Calculated properties

| Compound | Case | Theory | Remark | NQCC C_Q for ¹⁷O [MHz] |
|---|---|---|---|---|
| amorphous In-Ga-Zn oxide (In:Ga:Zn = 4:1:1) | O atom (bonded to 3 In at 2.07 to 2.10 Å), defect-free, quenched sample 1 | HSE06 on r2SCAN geometries | such values missed their lab check; a learned potential made the glass | 5.73 |